With derived from HSE06 and from an estimate of the branch point (r²SCAN), we obtain for Zn2NCl [Pna21] a shifted branch-point energy relative to the valence band maximum of 2.551 eV.
Calculations on Tl3In5Se8 [P422] with derived from HSE06 and from an estimate of the branch point (r²SCAN) yield a shifted branch-point energy relative to the valence band maximum of 0.454 eV.
Calculations on BaCdO2 [Pnma] with derived from HSE06 and from an estimate of the branch point (r²SCAN+rVV10) yield a shifted branch-point energy relative to the valence band maximum of 2.139 eV.
With derived from HSE06 and from an estimate of the branch point (r²SCAN), we obtain for CdGaON [Pca21] a shifted branch-point energy relative to the valence band maximum of 2.222 eV.
Calculations on chalcopyrite MgSiAs2 with derived from HSE06 and from an estimate of the branch point (r²SCAN) yield a shifted branch-point energy relative to the valence band maximum of 0.702 eV.